Hf2CrN3 (P-3m1) by OFR2 -> DOS near EF (about ±0.4 eV) 0.282 states/eV per atom, spin polarization P close to the Fermi level -30.17 %, largest single-site spin moment (m_max) 2.226 Bohr magnetons
V8Cr (I4/mmm), (101) face, t_film = 11.1 Å by HISS -> E_vac − EF 3.63 eV
V6Mo5Ir (Immm) by rMS-RPBEl -> DOS near EF (about ±0.4 eV) 0.576 states/eV per atom
β-Ti3Au by optB86b-vdW -> DOS near EF (about ±0.4 eV) 1.128 states/eV per atom
Ta2NbVN4 (P-6m2), (11-20) face, t_film = 5.8 Å by LDA (remark: doubtful: it includes the strain energy of another functional's geometry) -> γ_surf 3.57 J/m²
YPd2Al (P63/mmc), Al-site Cd, substitution level 1/8 by AM05 (remark: doubtful: it includes the strain energy of another functional's geometry) -> substitution energy E_sub 0.96 eV
tetragonal GeP (I4mm), neutral Ge-on-P antisite, 32-atom host supercell by r²SCAN -> mean radial shift ⟨Δr⟩ of the defect's first neighbours (negative if inward) 0.033 Å, maximum atomic displacement in the host lattice 0.068 Å
Ta2W3S10 (Cm), 2D slab, 2-layer by r2SCAN-L -> DOS near EF (about ±0.2 eV) 0.321 states/eV per atom
Zr4IrPt (P4/mcc), (101) surface, 8.4 Å film by optB88-vdW -> E_vac − EF 3.30 eV
Ti3Te2 (I4/mmm), 2D slab, 2-layer by vdW-DF2 -> DOS near EF (about ±0.2 eV) 1.068 states/eV per atom
FeN2 (Pnnm), Fe-site Ni, substitution level 1/8 by BLYP -> DOS near EF (about ±0.4 eV) 0.719 states/eV per atom
SrCrO4 (I41/a), (001) face, t_film = 9.2 Å by r2SCAN+rVV10 -> calculated lowest direct band-gap energy E_dir 2.725 eV
MnCoFe4Pt2Pd2Ni2 (Pm) by HSE06 (remark: doubtful: it includes the strain energy of another functional's geometry) -> E_form -0.22 eV per atom
AgCu2 (Cm), Cu-site Co (site 3 of 6), substitution level 1/24 by MACE-MPA-0 (machine-learned potential) -> substitution energy E_sub 0.83 eV
MnCo2Al (Fm-3m), Zn substituting for Co, 1 in 16 by HSE06 -> DOS near EF (about ±0.4 eV) 0.417 states/eV per atom, spin polarization P close to the Fermi level -34.75 %, net spin magnetic moment per cell 45.11 Bohr magnetons, largest single-site spin moment (m_max) 3.510 Bohr magnetons
Ti2TaNbO8 (Immm), (001) face, t_film = 10.1 Å by r²SCAN -> net magnetic moment μ 0.14 μB/atom